## wet-etch step in which aqueous F⁻ breaks the Si-C bond of the SiC or SiCO model cluster Si(OH)3-CH2SiH3, 3 further explicit waters, etchant at 1 mol/L, associative path
DLPNO-CCSD(T)/CBS//B3LYP-D4 plus ωB97M-V/SMD solvation results
remark: this method missed its lab check
Gibbs energy change ΔG for forming the prereaction complex from the separated reactants at 25 °C: 17.8 kJ/mol
Gibbs free energy of the intermediate (adduct) relative to the separated reactants at 25 °C: 43.3 kJ/mol
ΔG‡(TS2) with respect to the separated reactants for Si–C scission with H transfer at 25 °C: 136.8 kJ/mol
Gibbs free energy change from the separated reactants to the product complex at 25 °C: -53.6 kJ/mol

## reaction of F⁻(aq) with the low-k SiOCH model cluster Si(CH3)2(OH)-OH that breaks the Si–O bond, 3 further explicit waters, etchant at 1 mol/L, associative path
LC-ωPBE-D3(BJ)/SMD//B3LYP-D4 results
remark: this method missed its lab check
Gibbs energy change ΔG for forming the prereaction complex from the separated reactants at 25 °C: 28.5 kJ/mol
first transition-state free energy referenced to the reactants at infinite separation (silicon–fluorine bond formation, 25 °C): 87.9 kJ/mol
Gibbs free energy of the intermediate (adduct) relative to the separated reactants at 25 °C: 71.1 kJ/mol
G_rel(TS2) at 25 °C (Si–O bond rupture, isolated reactants = 0): 105.9 kJ/mol
Gibbs free energy change from the separated reactants to the product complex at 25 °C: 39.9 kJ/mol

## aqueous-phase H3O⁺-promoted hydrolysis of the Si–O linkage in Si(OH)F2-OH, 3 further explicit waters, etchant at 1 mol/L, associative path
ωB97M-V/SMD//B3LYP-D4 results
remark: this method missed its lab check; probably too high, as the hydronium must stay beside the bond
Gibbs energy change ΔG for forming the prereaction complex from the separated reactants at 25 °C: 28.2 kJ/mol
first transition-state free energy referenced to the reactants at infinite separation (silicon–oxygen bond formation, 25 °C): 58.2 kJ/mol
relative Gibbs energy of intermediate 1 (adduct, 25 °C, separated reactants = 0): 51.2 kJ/mol
relative free energy at 25 °C of the adduct formed as the second intermediate, with the sum of the isolated reactants set to zero: 55.2 kJ/mol
Int3 adduct free energy vs. free reactants (25 °C): 52.1 kJ/mol
G_rel of the 4th TS (Si–O bond-breaking step, 25 °C, separated reactants as reference): 57.6 kJ/mol

## attack of H3PO4(aq) that breaks the Si–N bond of Si(OH)2F-NHSiH3 (a cluster representing silicon nitride), 3 further explicit waters, etchant at 1 mol/L, associative path
PBE0-D3(BJ)/SMD//B3LYP-D4 results
remark: this method missed its lab check
Gibbs energy change ΔG for forming the prereaction complex from the separated reactants at 25 °C: 8.8 kJ/mol
first transition-state free energy referenced to the reactants at infinite separation (silicon–oxygen bond formation, 25 °C): 30.2 kJ/mol
relative Gibbs energy of intermediate 1 (adduct, 25 °C, separated reactants = 0): 17.3 kJ/mol
ΔG of TS2 vs. separated reactants (H transfer, 25 °C): 25.1 kJ/mol
relative free energy at 25 °C of the adduct formed as the second intermediate, with the sum of the isolated reactants set to zero: -1.6 kJ/mol
G(TS3, Si-N breaking) − ΣG(isolated reactants) at 25 °C: 18.9 kJ/mol

## aqueous cleavage of the Si-H bond of Si(SiH3)(NH2)(OH)-H (a cluster model of silicon with nitrogen) by HF2⁻, 3 further explicit waters, etchant at 1 mol/L, associative path
ωB97M-V/C-PCM//B3LYP-D4 results
remark: this method missed its lab check
Gibbs energy change ΔG for forming the prereaction complex from the separated reactants at 25 °C: 37.2 kJ/mol
first transition-state free energy referenced to the reactants at infinite separation (silicon–fluorine bond formation, 25 °C): 49.5 kJ/mol
relative Gibbs energy of intermediate 1 (adduct, 25 °C, separated reactants = 0): -17.4 kJ/mol
ΔG‡ of TS2 (Si–O bond making with H transfer, 25 °C) measured from the separated reactants: 46.7 kJ/mol
relative free energy at 25 °C of the adduct formed as the second intermediate, with the sum of the isolated reactants set to zero: 12.9 kJ/mol
Gibbs energy of the third transition state relative to the separated reactants (Si-H breaks and H transfer, 25 °C): 47.5 kJ/mol

## the aqueous cleavage of the Si-Si bond of Si(OH)2F-SiH3 (a cluster model of silicon) by HF2⁻, 3 further explicit waters, etchant at 1 mol/L, associative path
ωB97M-V/C-PCM//B3LYP-D4 results
remark: this method missed its lab check
Gibbs energy change ΔG for forming the prereaction complex from the separated reactants at 25 °C: 8.7 kJ/mol
first transition-state free energy referenced to the reactants at infinite separation (silicon–fluorine bond formation, 25 °C): 26.4 kJ/mol
relative Gibbs energy of intermediate 1 (adduct, 25 °C, separated reactants = 0): 6.4 kJ/mol
ΔG(TS2, Si–Si cleavage) vs. separated reactants at 25 °C: 59.4 kJ/mol
Gibbs free energy change at 25 °C from the separated reactants to the second intermediate, with the bond broken and a new group bonded to the central atom: 35.5 kJ/mol
Gibbs free energy change from the separated reactants to the product complex at 25 °C: -127.5 kJ/mol

## aqueous cleavage of the Hf-N bond of Hf(NH2)3-NHHf(NH2)3 (a cluster model of a nitrogen-rich nitride of Hf) by HF, 3 further explicit waters, etchant at 1 mol/L, a path on which the metal first binds the new group
LC-ωPBE-D3(BJ)/SMD//B3LYP-D4 results
remark: this method missed its lab check; includes the metal's uptake of water; the metal may hold too few waters; forms with a further bridge, which can be much lower, were left out
Gibbs energy change ΔG for forming the prereaction complex from the separated reactants at 25 °C: -391.8 kJ/mol
first transition-state free energy referenced to the reactants at infinite separation (hafnium–fluorine bond formation, 25 °C): -386.3 kJ/mol
ΔG(separated reactants → intermediate) at 25 °C, with the bond still intact and a new ligand other than water on the metal: -464.1 kJ/mol
G_rel(TS2) at 25 °C (Hf–N bond rupture, isolated reactants = 0): -411.0 kJ/mol
Gibbs free energy change from the separated reactants to the product complex at 25 °C: -419.3 kJ/mol

## the aqueous cleavage of the W-O bond of WO2(OH)-OWO2OH (a cluster model of WO3) by OH⁻, 1 further explicit water, etchant at 1 mol/L, hydrolysis
r²SCAN-D4/SMD//B3LYP-D4 results
remark: this method missed its lab check; includes the metal's uptake of water; the metal may hold too few waters; with so few waters the separated reactants lie too high, so the etchant seems too reactive; forms with a further bridge, which can be much lower, were left out
Gibbs energy change ΔG for forming the prereaction complex from the separated reactants at 25 °C: -122.9 kJ/mol
free energy change from the separate reactants to the W-O bond-breaking transition state at 25 °C: -111.5 kJ/mol
Gibbs free energy change from the separated reactants to the product complex at 25 °C: -119.5 kJ/mol

## GeH(GeH3)F–H + HF reaction in water (Ge–H cleavage, germanium cluster model), 3 further explicit waters, etchant at 1 mol/L, associative path
LC-ωPBE-D3(BJ)/SMD//B3LYP-D4 results
remark: this method missed its lab check
Gibbs energy change ΔG for forming the prereaction complex from the separated reactants at 25 °C: 26.7 kJ/mol
Gibbs free energy of the intermediate (adduct) relative to the separated reactants at 25 °C: 46.5 kJ/mol
free energy of the second transition state (Ge–H bond breaking and hydrogen transfer) with respect to the isolated reactants at 25 °C: 130.6 kJ/mol
Gibbs free energy change from the separated reactants to the product complex at 25 °C: 4.5 kJ/mol

## aqueous cleavage of the Si-Si bond of Si(SiH3)(PH2)(OH)-SiH3 (a cluster model of silicon with phosphorus) by F⁻, 3 further explicit waters, etchant at 1 mol/L, associative path
PBE0-D3(BJ)/SMD//B3LYP-D4 results
remark: this method missed its lab check
Gibbs energy change ΔG for forming the prereaction complex from the separated reactants at 25 °C: 20.6 kJ/mol
first transition-state free energy referenced to the reactants at infinite separation (silicon–fluorine bond formation, 25 °C): 47.4 kJ/mol
relative Gibbs energy of intermediate 1 (adduct, 25 °C, separated reactants = 0): 34.5 kJ/mol
ΔG(TS2, Si–Si cleavage) vs. separated reactants at 25 °C: 73.5 kJ/mol
Gibbs free energy change at 25 °C from the separated reactants to the second intermediate, with the bond broken and a new group bonded to the central atom: 54.3 kJ/mol
Gibbs free energy of TS3 (H transfer) relative to the separated reactants at 25 °C: 54.8 kJ/mol

## the aqueous cleavage of the Si-O bond of Si(OSiH3)F2-OSiH3 (a cluster model of SiO2) by HF, no further explicit waters, etchant at 1 mol/L, associative path
ωB97M-V/SMD//B3LYP-D4 results
remark: this method missed its lab check
Gibbs energy change ΔG for forming the prereaction complex from the separated reactants at 25 °C: 28.1 kJ/mol
free energy of TS1 (Si–F formation with H transfer) relative to the isolated reactants at 25 °C: 107.8 kJ/mol
Gibbs free energy of the intermediate (adduct) relative to the separated reactants at 25 °C: 24.0 kJ/mol
G_rel(TS2) at 25 °C (Si–O bond rupture, isolated reactants = 0): 24.4 kJ/mol
Gibbs free energy change from the separated reactants to the product complex at 25 °C: 9.4 kJ/mol

## scission of the Si-N bond of Si(OH)3-NH2 (a Si3N4 model cluster) by H2PO4⁻ in aqueous solution, 3 further explicit waters, etchant at 1 mol/L, associative path
ωB97M-V/C-PCM//B3LYP-D4 results
remark: this method missed its lab check
Gibbs energy change ΔG for forming the prereaction complex from the separated reactants at 25 °C: 10.7 kJ/mol
first transition-state free energy referenced to the reactants at infinite separation (silicon–oxygen bond formation, 25 °C): 25.2 kJ/mol
Gibbs free energy of the intermediate (adduct) relative to the separated reactants at 25 °C: -33.6 kJ/mol
G_rel(TS2) at 25 °C (Si–N bond rupture, isolated reactants = 0): -10.2 kJ/mol
Gibbs free energy change from the separated reactants to the product complex at 25 °C: -47.8 kJ/mol

## aqueous cleavage of the B-O bond of B(OH)2-OSi(OH)3 (a cluster model of borosilicate glass) by F⁻ with NH4⁺, 3 further explicit waters, etchant at 1 mol/L, its parts already together, associative path
ωB97M-V/SMD//B3LYP-D4 results
remark: this method missed its lab check
Gibbs energy change ΔG for forming the prereaction complex from the separated reactants at 25 °C: 5.9 kJ/mol
first transition-state free energy referenced to the reactants at infinite separation (boron–fluorine bond formation, 25 °C): 33.6 kJ/mol
Gibbs free energy of the intermediate (adduct) relative to the separated reactants at 25 °C: -0.7 kJ/mol
G_rel(TS2) at 25 °C (B–O bond rupture, isolated reactants = 0): 57.3 kJ/mol
Gibbs free energy change from the separated reactants to the product complex at 25 °C: 6.5 kJ/mol

## aqueous cleavage of the Si-O bond of SiF3-OSi(CH3)3 (a cluster model of a silylated oxide or low-k film) by H3PO4, 3 further explicit waters, etchant at 1 mol/L, associative path
PBE0-D3(BJ)/SMD//B3LYP-D4 results
remark: this method missed its lab check
Gibbs energy change ΔG for forming the prereaction complex from the separated reactants at 25 °C: 32.4 kJ/mol
first transition-state free energy referenced to the reactants at infinite separation (silicon–oxygen bond formation, 25 °C): 37.9 kJ/mol
relative Gibbs energy of intermediate 1 (adduct, 25 °C, separated reactants = 0): 23.1 kJ/mol
ΔG_TS2 relative to the free reactants (Si-O bond forming, T = 25 °C): 40.7 kJ/mol
relative free energy at 25 °C of the adduct formed as the second intermediate, with the sum of the isolated reactants set to zero: 32.0 kJ/mol
Int3 adduct free energy vs. free reactants (25 °C): 30.1 kJ/mol

## Ge-H bond breaking on germanium with H2O as the attacking species (GeH(GeH3)(OH)-H cluster, aq.), 3 further explicit waters, in pure water, direct path with no adduct
ωB97M-V/SMD//B3LYP-D4 results
remark: this method missed its lab check
Gibbs energy change ΔG for forming the prereaction complex from the separated reactants at 25 °C: 15.7 kJ/mol
free energy barrier measured from the isolated reactants at 25 °C for forming Ge–O and breaking Ge–H with 3 H transfers: 163.2 kJ/mol
Gibbs free energy change from the separated reactants to the product complex at 25 °C: -2.3 kJ/mol

## aqueous cleavage of the Si-O bond of Si-OH at a corner of the cage Si4O6, whose other corners bear H (a cluster model of SiO2) by HF with H3O⁺, 3 further explicit waters, etchant at 1 mol/L, its parts already together, associative path
ωB97M-V/SMD//B3LYP-D4 results
remark: this method missed its lab check
Gibbs energy change ΔG for forming the prereaction complex from the separated reactants at 25 °C: 34.1 kJ/mol
first transition-state free energy referenced to the reactants at infinite separation (silicon–fluorine bond formation, 25 °C): 50.2 kJ/mol
relative Gibbs energy of intermediate 1 (adduct, 25 °C, separated reactants = 0): 37.4 kJ/mol
relative free energy at 25 °C of the adduct formed as the second intermediate, with the sum of the isolated reactants set to zero: 25.4 kJ/mol
G(TS3, Si-O breaking) − ΣG(isolated reactants) at 25 °C: 33.4 kJ/mol
Gibbs free energy change from the separated reactants to the product complex at 25 °C: 24.1 kJ/mol

## OH⁻ attack on Si(GeH3)2F–H (molecular model of SiGe) in water with rupture of the Si–H bond, 3 further explicit waters, etchant at 1 mol/L, associative path
PBE0-D3(BJ)/SMD//B3LYP-D4 results
remark: this method missed its lab check
Gibbs energy change ΔG for forming the prereaction complex from the separated reactants at 25 °C: 41.6 kJ/mol
Gibbs free energy of the intermediate (adduct) relative to the separated reactants at 25 °C: -19.3 kJ/mol
G_TS2 − ΣG(isolated reactants) at 25 °C (cleavage of the Si–H bond accompanied by 2 H transfers): 31.1 kJ/mol
Gibbs free energy change from the separated reactants to the product complex at 25 °C: -86.3 kJ/mol

## H3PO4-aided Si-N hydrolysis step in aqueous etching of hydrogen-rich nitride or polysilazane (cluster model SiH2(NH2)-NHSiH3), 3 further explicit waters, etchant at 1 mol/L, associative path
ωB97M-V/C-PCM//B3LYP-D4 results
remark: this method missed its lab check
Gibbs energy change ΔG for forming the prereaction complex from the separated reactants at 25 °C: 12.0 kJ/mol
first transition-state free energy referenced to the reactants at infinite separation (silicon–oxygen bond formation, 25 °C): 17.2 kJ/mol
relative Gibbs energy of intermediate 1 (adduct, 25 °C, separated reactants = 0): -18.9 kJ/mol
G(TS2, 2 H transfers) − G(separated reactants) at 25 °C: 16.4 kJ/mol
relative free energy at 25 °C of the adduct formed as the second intermediate, with the sum of the isolated reactants set to zero: -29.8 kJ/mol
Gibbs energy of the third activated complex (Si-O bond forming) minus the summed Gibbs energies of the individual reactants at 25 °C: -1.8 kJ/mol

## aqueous cleavage of the Zn-O bond of Zn(OH)(H2O)2-OIn(OH)2(H2O) (a cluster model of an oxide of In, Ga, Zn or Sn, such as IGZO or ITO) by F⁻, 3 further explicit waters, etchant at 1 mol/L, a path on which the metal first binds the new group
ωB97M-V/SMD//B3LYP-D4 results
remark: this method missed its lab check; includes the metal's uptake of water; the metal may hold too few waters; forms with a further bridge, which can be much lower, were left out
Gibbs energy change ΔG for forming the prereaction complex from the separated reactants at 25 °C: 7.7 kJ/mol
first transition-state free energy referenced to the reactants at infinite separation (zinc–fluorine bond formation, 25 °C): 19.2 kJ/mol
ΔG(separated reactants → intermediate) at 25 °C, with the bond still intact and a new ligand other than water on the metal: -7.5 kJ/mol
G_rel(TS2) at 25 °C (Zn–O bond rupture, isolated reactants = 0): 27.1 kJ/mol
Gibbs free energy change from the separated reactants to the product complex at 25 °C: 21.0 kJ/mol

## hydrolysis of the Si–Cl bond of SiCl(OH)2-Cl in water, 3 further explicit waters, in pure water, associative path
r²SCAN-D4/SMD//B3LYP-D4 results
remark: this method missed its lab check
Gibbs energy change ΔG for forming the prereaction complex from the separated reactants at 25 °C: 0.1 kJ/mol
first transition-state free energy referenced to the reactants at infinite separation (silicon–oxygen bond formation, 25 °C): 35.8 kJ/mol
Gibbs free energy of the intermediate (adduct) relative to the separated reactants at 25 °C: 14.9 kJ/mol
Gibbs free energy change from the separated reactants to the product complex at 25 °C: -37.2 kJ/mol

## H3O⁺-mediated Ga–As bond hydrolysis in Ga(OH)2(H2O)–AsH2 (GaAs cluster model) in aqueous solution, 3 further explicit waters, etchant at 1 mol/L, hydrolysis
ωB97M-V/C-PCM//B3LYP-D4 results
remark: this method missed its lab check; includes the metal's uptake of water; the metal may hold too few waters
Gibbs energy change ΔG for forming the prereaction complex from the separated reactants at 25 °C: -17.2 kJ/mol
G(TS1) − G(separated reactants) for H transfer at 25 °C: 67.0 kJ/mol
ΔG(separated reactants → intermediate) at 25 °C (bond intact, no new groups on the metal other than aqua ligands): 31.6 kJ/mol
Gibbs free energy change from the separated reactants to the product complex at 25 °C: 10.2 kJ/mol

## neutral Hf–O bond hydrolysis in Hf(OH)2F–OHf(OH)3 (HfO2 cluster model) in water, 3 further explicit waters, in pure water, hydrolysis
ωB97M-V/SMD//B3LYP-D4 results
remark: this method missed its lab check; includes the metal's uptake of water; the metal may hold too few waters; forms with a further bridge, which can be much lower, were left out
Gibbs energy change ΔG for forming the prereaction complex from the separated reactants at 25 °C: -124.9 kJ/mol
free energy change from the separate reactants to the Hf-O bond-breaking transition state at 25 °C: -65.5 kJ/mol
Gibbs free energy change from the separated reactants to the product complex at 25 °C: -79.8 kJ/mol

## the aqueous oxidation of the Si-Si bond of SiH2(SiH3)-SiH3 (a cluster model of silicon) by ClO⁻, 3 further explicit waters, etchant at 1 mol/L, multistep oxidation
DLPNO-CCSD(T)/CBS//B3LYP-D4 plus ωB97M-V/SMD solvation results
remark: this method missed its lab check
Gibbs energy change ΔG for forming the prereaction complex from the separated reactants at 25 °C: 44.6 kJ/mol
first transition-state free energy referenced to the reactants at infinite separation (silicon–oxygen bond formation, 25 °C): 58.8 kJ/mol
Gibbs free energy of the intermediate (adduct) relative to the separated reactants at 25 °C: 51.1 kJ/mol
Gibbs energy of the second transition state relative to the separated reactants (Si-O forms, Si-Si breaks and O-Cl breaks, 25 °C): 63.4 kJ/mol
Gibbs free energy change from the separated reactants to the product complex at 25 °C: -442.0 kJ/mol

## H3PO4-mediated Y–O bond scission in the Y2O3 model cluster YCl2(H2O)-OY(OH)2(H2O) in water, 3 further explicit waters, etchant at 1 mol/L, a path on which the metal first binds the new group
r²SCAN-D4/SMD//B3LYP-D4 results
remark: this method missed its lab check; includes the metal's uptake of water; the metal may hold too few waters; forms with a further bridge, which can be much lower, were left out
Gibbs energy change ΔG for forming the prereaction complex from the separated reactants at 25 °C: -134.7 kJ/mol
first transition-state free energy referenced to the reactants at infinite separation (yttrium–oxygen bond formation, 25 °C): -126.9 kJ/mol
relative Gibbs energy of intermediate 1 (bond intact, new group other than H2O on the metal center, 25 °C, separated reactants = 0): -181.3 kJ/mol
ΔG of TS2 vs. separated reactants (H transfer, 25 °C): -146.0 kJ/mol
Gibbs free energy change at 25 °C from the separated reactants to the second intermediate, with the bond intact and a new non-water ligand on the metal center: -146.4 kJ/mol
G(TS3, Y-O breaking) − ΣG(isolated reactants) at 25 °C: -137.8 kJ/mol